Computed values

Compound & Symmetry & System & Theory & Remark & Substitutional energy [eV] \\
\hline
Co3S4 & I41/amd & Mg substituting for Co (6-fold site), 1 in 12 & DFT-r2SCAN & doubtful: the cells may differ in a second way, such as a distortion that only some of them made, so their differences needn't come from the stated change & -0.56 \\
W3Ge2Si4 & C2/m & Al substituting for Si (next to 2 Ge, 3 Si and 5 W), 1 in 12 & DFT (LDA) & doubtful: it includes the strain energy of another functional's geometry & 0.14 \\